Formula, Symmetry, Case, Theory, Remark, Result
Si(111) covered by 1 ML Cl (one per top Si atom), -, "removal of one surface atom as SiCl(g), lateral cell area of 1.15 nm²", rev-vdW-DF2//r2SCAN+rVV10, not checked against measurements; an upper bound, "removal energy (at the easiest site found, with any ligands taken from the surface) 5.66 eV"
CHCHN adsorbed on Si-terminated NiSi2(111), -, -, rev-vdW-DF2, -, shortest bond from adsorbate C to surface Si 1.85 Å; shortest bond from adsorbate N to surface Si 1.72 Å; shortest bond from adsorbate N to surface Ni 2.04 Å; longest C-H bond length within the adsorbate 1.10 Å; C-C bond length within the adsorbate 1.37 Å; C-N bond length within the adsorbate 1.37 Å
"methylated amorphous SiO2 (a model of SiOCH), with 2.8 Si-CH3 and 1.4 OH per nm²", -, "tris(acetylacetonato)ruthenium adsorbed on a full inhibitor layer of acetic acid (bound by AcOH + OH* → C2H3O2* + H2O; 0.7 per nm²), 1.45 nm² cell", transition-state theory on r2SCAN+rVV10, not checked against measurements; crowded by its periodic images; one patch of a glass that a learned potential made; the slab may have a lower form; with estimated vibrations, Arrhenius activation energy of molecular desorption (250 °C) 0.91 eV; log10 of the prefactor of molecular desorption in s⁻¹ (250 °C) 19.3; log10 of the rate constant of molecular desorption in s⁻¹ (150 °C) 8.4; log10 of the rate constant of molecular desorption in s⁻¹ (250 °C) 10.5; log10 of the rate constant of molecular desorption in s⁻¹ (350 °C) 11.9
the reaction SiH3SiHSiH3* → SiH3SiH* + SiH3* on Si-terminated NbSi2(10-12), -, -, rev-vdW-DF2, -, Si-Si distance in the transition state (breaking bond) 2.77 Å; magnitude of the transition state's imaginary frequency (rigid slab) 54 cm-1; net Bader charge on the adsorbate in the transition state -0.50 e; zero-point correction to the forward barrier 0.03 eV
the intermediate in the aqueous cleavage of the Si-H bond of Si(SiH3)2(OH)-H (a cluster model of silicon) by water, -, "3 further explicit waters, in pure water, associative path; at this point: adduct", B3LYP-D4/C-PCM, -, Si-H distance (bond to the leaving group) 1.567 Å
"native oxide of molybdenum, modeled as amorphous MoO3 with 4.1 OH per nm²", -, "reaction Hf(NO3)4 → Hf(NO3)3* + NO3*, 10 Pa gas pressure, 1.46 nm² cell", transition-state theory on ωB97M-V//r2SCAN+rVV10, r2SCAN+rVV10 missed its lab check on sticking probabilities; a higher saddle may lie on the way; an unconfirmed saddle; an upper limit; one patch of a glass that a learned potential made; with estimated vibrations, log10 of the rate constant of the reaction from the adsorbed state in s⁻¹ (250 °C) 0.6
bixbyite indium sesquioxide, Ia-3, "Ni_In, In site type: 6 × O at mean 2.18 Å, spin polarization 1 μB at q = 0 and 2 μB at q = -1", HISS, "the host also self-traps holes; such barriers missed their lab check, and real ones can be far lower", Marcus capture barrier (hole capture at charge -1) 0.02 eV
P21/c monoclinic phase of HfO2 with Co dopants at 9.38% of cation sites and charge-neutralizing O vacancies at 4.69% of sites, -, "fully relaxed Hf29Co3O61 supercell, one special quasi-random structure", r2SCAN+rVV10, -, density 9.651 g/cm³; effective polar phonon frequency 345 cm-1